First-principles data

* melilite-type ZnSr₂Si₂O₇: r2SCAN+rVV10 shear modulus 48 GPa, Young's modulus 124 GPa
* monoclinic CsTeSe₃ (P2₁/c): DFT-r2SCAN shear modulus 8 GPa, Young's modulus 19 GPa
* hexagonal Lu-Ag-Sn compound LuAgSn (P-62m): DFT-r2SCAN adsorption energy of H2O by r2SCAN -1.22 eV, adsorption energy of NH3 by r2SCAN -1.41 eV, adsorption energy of H2O less that of NH3 by r2SCAN 0.19 eV
* tetragonal Ta-Ni compound TaNi₂(110) surface (I4/mmm): DFT-r2SCAN (remark: on (110), next to Ta) barrier to splitting adsorbed CH4 in r2SCAN 0.70 eV, barrier to splitting gaseous CH4 in r2SCAN 0.501 eV, transition-state energy for splitting CH4 in r2SCAN 0.50 eV
* monoclinic BiAsTe₃ (P2₁/m), Pd_Bi center: r2SCAN+rVV10, against HSE06's band edges defect's donor level, below the conduction-band bottom 0.48 eV, defect's acceptor level, above the valence-band top 0.40 eV, defect's deepest level, from the nearer band edge 0.40 eV
* K8SrPb3Cl16 (C2/m): r2SCAN+rVV10 shear modulus 9 GPa, Young's modulus 24 GPa
* orthorhombic Y₅In₂O₂ (yttrium indium oxide) (Imma), (011) facet: r2SCAN+rVV10 surface energy 1.1 J/m2
* half-Heusler RuNbSb (F-43m): DFT-r2SCAN volume 19 Å³/atom
* tetragonal Sr-Mg-Sn compound SrMg₆Sn₂(112) surface (P4/mmm): DFT-r2SCAN (remark: on (112), next to Mg, Sn and Sr) barrier to splitting gaseous H2 in r2SCAN 0.52 eV, barrier to splitting adsorbed H2 in r2SCAN 0.62 eV, transition-state energy for splitting H2 in r2SCAN 0.52 eV, energy of H2's fragments side by side in r2SCAN -0.06 eV
* monoclinic CdAg₂GeTe₂S₂ (C2): DFT-r2SCAN formation energy -0.3 eV/atom
* orthorhombic Mg₅Rh₁₄B₁₀ (magnesium rhodium boride) (Fmmm), (010) facet: DFT-r2SCAN surface energy 1.7 J/m2
* monoclinic TiC₂O₆ (P2₁/c): DFT-r2SCAN shear modulus 27 GPa, Young's modulus 65 GPa